Calculated properties

a-InGaZnO<sub>4</sub> at a low density of 4.75 g/cm³, Ga atom (bonded to 4 O; 3.38 Å from the defect) at interstitial H (charge +1; as a hydroxyl; nearest metals Ga at 2.4 Å, Zn at 2.6 Å, Ga at 3.2 Å, In at 3.2 Å and Ga at 3.4 Å)
functional: LAK on r2SCAN geometries
remark: such values missed their lab check; a learned potential made the glass; includes a lasting rearrangement of the glass
quadrupole coupling C_Q of ⁷¹Ga: -17.4 MHz